Cd4ZnS5 (space group R3m), interstitial S by r²SCAN with HSE06 band edges → unpaired electron number in the q = +2 state 0.00, unpaired electron number in the q = +1 state 1, unpaired electron number in the q = 0 state 0.00
YInF6 (space group Fm-3m), self-trapped electron by DFT-r2SCAN → energy gain upon self-trapping 0.92 eV, Ec − Et 2.86 eV, lattice deformation energy 1.94 eV
InP, zinc-on-indium substitution (ZnIn) by DFT-HSE06 (remark: shallow levels aren't counted) → only stable charge state -1 e
tetragonal CdSiP₂ (space group I4̄2d), oxygen-on-phosphorus substitution (OP), in the growth that favours it most by r²SCAN with HSE06 band edges (remark: further charges may be stable) → energy of defect formation with the Fermi level at the gap centre 1.98 eV
orthorhombic BaF₂ (space group Pnma), oxygen-on-fluorine substitution (OF), site 4c at 0.36 0.25 0.43 by DD-RSH-CAM → acceptor ionization energy (0/1−) 7.17 eV, transition level ε(0/1−) measured down from the CBM 5.38 eV
La2Ir2O7 (space group Fd-3m) by DFT-r2SCAN → mean atomic volume 13 A^3/atom
H-LaBO3 (space group P21/m) by r²SCAN with HSE06 band edges → p-type Fermi-level pinning energy relative to the valence band maximum 0.98 eV, n-type doping limit below the CBM 1.43 eV
monoclinic CoAs₂ (space group P2₁/c), (1 0 0) facet, terminated by As over Co by DFT-r2SCAN → isotropic part of the surface stress tensor (positive for tension) -0.3 N/m